First-principles data

formula  system  method  remark  log10 k for the surface reaction of the adsorbed reactant (k in s⁻¹, 300 °C)  log10 k for the surface reaction of the adsorbed reactant (k in s⁻¹, 400 °C)
α-cristobalite SiO2(101) with 4.9 single silanols per nm²  reaction O-La(C5H5)2* + H2O → O-La(C5H5)(OH)* + CpH (co-reactant's ligand exchange; following O-H* + LaCp3 → O-La(C5H5)2* + CpH; the grafted La is bonded to two O and two OH of the surface), 1.63 nm² cell  transition-state theory on RPBE//r2SCAN+rVV10  r2SCAN+rVV10 missed its lab check on barriers; a lower path may exist  7.7  8.7